Ba2OI2 in Cmmm, No. 65 by RPBE (remark: doubtful) => hole mass (harmonic mean over directions) 1.436 m_e
Sc2YGaSiO8 in Cm, No. 8 by DFT-r2SCAN (remark: doubtful: it includes the strain energy of another functional's geometry) => formation energy -3.08 eV/atom
NbWMo2S8 in Imm2, No. 44, -1.5% biaxial strain in the (010) plane by GFN1-xTB (tight binding) => theoretical band gap 0.00 eV
CaCdS2O8 in Amm2, No. 38, +1.2% uniaxial strain along [100] by DFT-PBEsol => energy relative to the unstrained cell 0.611 meV/atom, uniaxial stress, positive in tension 1.630 GPa
IrPtSi2 in P21/m, No. 11 by PET-OMAD-S (machine-learned potential) => volume 14.5 Å³/atom
Co4GeSi in P-6m2, No. 187 by r2SCAN+rVV10 (remark: doubtful: it includes the strain energy of another functional's geometry) => formation energy -0.05 eV/atom
TiPS3 in R-3, No. 148, +2% biaxial strain in the (0001) plane, other dimensions held by DFT (LDA) => magnetic moment 0.07 μB/atom
PbZnSnS4 in R3m, No. 160 by DFT (LDA) => density of states within about 0.2 eV of the Fermi level 0.280 states/eV per atom
BiPd in Cmc21, +1% uniaxial strain along [100] by WC => density of states within about 0.4 eV of the Fermi level 0.473 states/eV per atom
SnHfSi2O8 in C2 by SevenNet-0 (machine-learned potential) (remark: without LO-TO splitting) => highest zone-center phonon 1104 cm-1
FeGe2SeTe2 in P3m1, No. 156 by DFT-PBEsol (remark: not the ground state) => magnetic moment 0.55 μB/atom
VCo2Si6 in P-3m1, No. 164 by DFT-PBEsol => formation energy -0.42 eV/atom
CuGaCr2Se6 in R3, No. 146, -0.5% uniaxial strain along [0001] by DFT-PBEsol => lattice constant a 6.359 Å, lattice constant c 16.46 Å, density 6.146 g/cm³, mean distance to the nearest neighbour 2.415 Å, shortest distance from Cr to its first shell of neighbours 2.426 Å, longest distance from Cr to its first shell of neighbours 2.514 Å
TaSiC2 in P-4m2 by DFT-PBE => resistivity times mean free path, ρλ (in the basal plane) 9.505 10⁻¹⁶ Ω m², resistivity times mean free path, ρλ (along c) 14.49 10⁻¹⁶ Ω m², shear modulus (Hill average) 62.24 GPa, Young's modulus (Hill average) 168.6 GPa, elastic constant C11 344.6 GPa, elastic constant C12 89.15 GPa
HfZrTi4N6 in C2, No. 5, +1.12% shear strain between [001] and [010] by PET-OMat-S (machine-learned potential) => energy relative to the unstrained cell 0.552 meV/atom, shear stress 1.524 GPa
fluorite-type cobalt disilicide in Fm-3m, No. 225, +2% uniaxial strain along [111] by DFT-PBE => density of states within about 0.2 eV of the Fermi level 0.359 states/eV per atom, mean Fermi velocity 7.150 10⁵ m/s, energy relative to the unstrained cell 3.140 meV/atom, uniaxial stress, positive in tension 4.076 GPa